binary-encounter-Bethe (BEB) theory on G0W0 levels//ωB97X-D3(BJ) predicts that gaseous HfHCl3 (name: trichlorohydridohafnium) (remark: not checked against measurements) has a total electron-impact ionization cross section at 100 eV of 13.8 Å², a total electron-impact ionization cross section at 200 eV of 10.6 Å², a total electron-impact ionization cross section at 500 eV of 6.11 Å² and a total electron-impact ionization cross section at 1000 eV of 3.67 Å². binary-encounter-Bethe (BEB) theory on G0W0 levels//ωB97X-D3(BJ) gives gaseous Nb(vinyl)Cl4 (name: tetrachloro(vinyl)niobium) (remark: not checked against measurements) a total electron-impact ionization cross section at 100 eV of 22.5 Å², a total electron-impact ionization cross section at 200 eV of 17.5 Å², a total electron-impact ionization cross section at 500 eV of 10.0 Å² and a total electron-impact ionization cross section at 1000 eV of 6.03 Å². binary-encounter-Bethe (BEB) theory on G0W0 levels//ωB97X-D3(BJ) predicts that gaseous GeFI3 (name: fluorotriiodogermane) (remark: not checked against measurements) has a total electron-impact ionization cross section at 100 eV of 18.0 Å², a total electron-impact ionization cross section at 200 eV of 13.4 Å², a total electron-impact ionization cross section at 500 eV of 7.53 Å² and a total electron-impact ionization cross section at 1000 eV of 4.48 Å². binary-encounter-Bethe (BEB) theory on G0W0 levels//ωB97X-D3(BJ) gives gaseous SiHFClBr (name: bromochlorofluorosilane) (remark: not checked against measurements) a total electron-impact ionization cross section at 100 eV of 10.8 Å², a total electron-impact ionization cross section at 200 eV of 8.50 Å², a total electron-impact ionization cross section at 500 eV of 4.97 Å² and a total electron-impact ionization cross section at 1000 eV of 3.01 Å². binary-encounter-Bethe (BEB) theory on Hartree-Fock orbitals with an ωB97M-V threshold predicts that gaseous LaCl2(OSiMe3) (name: dichloro(trimethylsiloxo)lanthanum) (remark: not checked against measurements) has a total electron-impact ionization cross section at 100 eV of 23.5 Å², a total electron-impact ionization cross section at 200 eV of 18.4 Å², a total electron-impact ionization cross section at 500 eV of 10.7 Å² and a total electron-impact ionization cross section at 1000 eV of 6.44 Å². binary-encounter-Bethe (BEB) theory on G0W0 levels//ωB97X-D3(BJ) predicts that gaseous GeCl3Br (name: bromotrichlorogermane) (remark: not checked against measurements) has a total electron-impact ionization cross section at 100 eV of 15.9 Å², a total electron-impact ionization cross section at 200 eV of 12.1 Å², a total electron-impact ionization cross section at 500 eV of 6.83 Å² and a total electron-impact ionization cross section at 1000 eV of 4.07 Å². binary-encounter-Bethe (BEB) theory on G0W0 levels//ωB97X-D3(BJ) predicts that gaseous NbCl4(OtBu) (name: (tert-butoxo)tetrachloroniobium) (remark: not checked against measurements) has a total electron-impact ionization cross section at 100 eV of 30.0 Å², a total electron-impact ionization cross section at 200 eV of 23.6 Å², a total electron-impact ionization cross section at 500 eV of 13.7 Å² and a total electron-impact ionization cross section at 1000 eV of 8.28 Å². binary-encounter-Bethe (BEB) theory on G0W0 levels//ωB97X-D3(BJ) gives gaseous MnO2Cl (name: chlorodioxomanganese) (remark: not checked against measurements; a ground state's spin is unsure) a total electron-impact ionization cross section at 100 eV of 9.24 Å², a total electron-impact ionization cross section at 200 eV of 7.95 Å², a total electron-impact ionization cross section at 500 eV of 5.03 Å² and a total electron-impact ionization cross section at 1000 eV of 3.15 Å². binary-encounter-Bethe (BEB) theory on G0W0 levels//ωB97X-D3(BJ) gives gaseous SnH2Cl2 (name: dichlorodihydridotin) (remark: not checked against measurements) a total electron-impact ionization cross section at 100 eV of 10.7 Å², a total electron-impact ionization cross section at 200 eV of 8.07 Å², a total electron-impact ionization cross section at 500 eV of 4.52 Å² and a total electron-impact ionization cross section at 1000 eV of 2.68 Å². binary-encounter-Bethe (BEB) theory on G0W0 levels//ωB97X-D3(BJ) gives gaseous AlH2(NH2) (name: amidodihydridoaluminium) (remark: not checked against measurements) a total electron-impact ionization cross section at 100 eV of 6.38 Å², a total electron-impact ionization cross section at 200 eV of 4.86 Å², a total electron-impact ionization cross section at 500 eV of 2.76 Å² and a total electron-impact ionization cross section at 1000 eV of 1.65 Å². binary-encounter-Bethe (BEB) theory on G0W0 levels//ωB97X-D3(BJ) gives gaseous SnF(NH2)3 (name: triamidofluorotin) (remark: not checked against measurements) a total electron-impact ionization cross section at 100 eV of 12.6 Å², a total electron-impact ionization cross section at 200 eV of 10.3 Å², a total electron-impact ionization cross section at 500 eV of 6.23 Å² and a total electron-impact ionization cross section at 1000 eV of 3.81 Å². binary-encounter-Bethe (BEB) theory on G0W0 levels//ωB97X-D3(BJ) gives gaseous GeH3(iPr) (name: isopropylgermane) (remark: not checked against measurements) a total electron-impact ionization cross section at 100 eV of 13.0 Å², a total electron-impact ionization cross section at 200 eV of 9.99 Å², a total electron-impact ionization cross section at 500 eV of 5.69 Å² and a total electron-impact ionization cross section at 1000 eV of 3.41 Å². binary-encounter-Bethe (BEB) theory on G0W0 levels//ωB97X-D3(BJ) gives gaseous CF3CH=CHF (name: (E)-1,3,3,3-tetrafluoropropene) (remark: not checked against measurements) a total electron-impact ionization cross section at 100 eV of 10.1 Å², a total electron-impact ionization cross section at 200 eV of 9.07 Å², a total electron-impact ionization cross section at 500 eV of 5.90 Å² and a total electron-impact ionization cross section at 1000 eV of 3.74 Å². binary-encounter-Bethe (BEB) theory on G0W0 levels//ωB97X-D3(BJ) predicts that gaseous HfCl4(NH3) (name: amminetetrachlorohafnium) (remark: not checked against measurements) has a total electron-impact ionization cross section at 100 eV of 20.1 Å², a total electron-impact ionization cross section at 200 eV of 15.6 Å², a total electron-impact ionization cross section at 500 eV of 8.96 Å² and a total electron-impact ionization cross section at 1000 eV of 5.39 Å². binary-encounter-Bethe (BEB) theory on Hartree-Fock orbitals with an ωB97M-V threshold predicts that gaseous ScCl3(py) (name: trichloro(pyridine)scandium) (remark: not checked against measurements) has a total electron-impact ionization cross section at 100 eV of 22.7 Å², a total electron-impact ionization cross section at 200 eV of 18.0 Å², a total electron-impact ionization cross section at 500 eV of 10.6 Å² and a total electron-impact ionization cross section at 1000 eV of 6.40 Å². binary-encounter-Bethe (BEB) theory on G0W0 levels//ωB97X-D3(BJ) gives gaseous WCl5(OH) (name: pentachloro(hydroxo)tungsten) (remark: not checked against measurements) a total electron-impact ionization cross section at 100 eV of 23.0 Å², a total electron-impact ionization cross section at 200 eV of 18.0 Å², a total electron-impact ionization cross section at 500 eV of 10.4 Å² and a total electron-impact ionization cross section at 1000 eV of 6.28 Å².